Computed values

With RPBE//rev-vdW-DF2, we obtain for CCHNH adsorbed on Co/Si-terminated CoSi2(110) (remark: the same calculation in rev-vdW-DF2 missed its lab check) a formation energy referenced to gas-phase CH4, NH3 and H2 of 3.62 eV.
With PBEsol ΔSCF on r2SCAN+rVV10 geometries, we obtain for a Cl atom (bonded to 3 W of the surface) of the adsorbed product of the step MoO2Cl2 → MoO2Cl* + Cl* on W(110)-(2×1) with 0.5 ML of O in threefold hollow sites (surface coverage 0.88 nm⁻²) (remark: its lab check passed, but had no case like this; the product may have lower forms) an EB(Cl 2p3/2) (EF = 0, calibrated to one experimental line) of 199.28 eV.
Calculations on Co [P63/mmc, No. 194] (stretched along [10-11], otherwise unconstrained) with PBEsol yield a shortest Co–Co bond length at peak stress among bonds present in the unstrained crystal of 2.39 Å and a length of the longest original Co–Co bond at the stress maximum of 2.66 Å.
Calculations on an O atom (bonded to 2 Ga and 1 Zn at 1.86 to 1.93 Å) in non-crystalline In–Ga–Zn oxide with [In]:[Ga]:[Zn] = 1:1:2 (pristine structure from quench run 8) with r²SCAN (remark: such values missed their lab check; a learned potential made the glass) yield a ¹⁷O quadrupole coupling C_Q (eQV_zz/h) of 5.28 MHz and a ηQ of 0.22.
Calculations on CH2OH adsorbed on Ir(111) precovered with 7.8 CO per nm² (1.03 nm² cell) with optB88-vdW//rev-vdW-DF2 (remark: the same calculation in rev-vdW-DF2 missed its lab check on clean surfaces; the layer rearranges into a higher form than its reference, and a lower one may exist) yield a formation energy referenced to gas-phase CH4, H2O and H2 of 1.14 eV and a ΔE_ads relative to the clean surface (positive = weaker adsorption) of 0.40 eV.
With r²SCAN, we obtain for the Na–F complex (Na(Sn)–F(O)) in α-SnO [P4/nmm, No. 129] (q = 0) a ⟨q_Bader⟩ over 2 O atoms at 2.3 Å from the defect centre of -1.32 e, a ⟨q_Bader⟩ over 2 Sn atoms at 2.8 Å from the defect centre of 1.33 e, a Bader effective charge of an individual O atom at a distance of 3.0 Å from the defect center of -1.33 e, a Bader effective charge of an individual Sn atom at a distance of 3.1 Å from the defect center of 1.33 e, a ⟨q_Bader⟩ over 2 O atoms at 3.4 Å from the defect centre of -1.31 e and a ⟨q_Bader⟩ over 2 Sn atoms at 3.8 Å from the defect centre of 1.32 e.
With r2SCAN+rVV10, we obtain for one H2 molecule on free-standing monolayer 1H-MoS2 with two neighbouring S vacancies in the upper face (in its physisorption well on the upper side) (remark: the molecule can also react with the sheet) a H–H bond length of the molecule of 0.744 Å, a max. atomic displacement (sheet) of 0.00 Å and a total magnetic moment μ_tot (spin contribution) of 0.00 μB.
Calculations on a regular Al atom (as a self-trapping site) near the interface of amorphous Al2O3 on amorphous InGaZn4O7 (3.7 Å into the amorphous Al2O3 from interface 2, at a site bonded to 4 O, Fermi level at the VBM of amorphous InGaZn4O7) with r²SCAN (remark: one site in one model; not checked against measurements) yield an E_f(q = 0) relative to the neutral as-built site of 0.00 eV.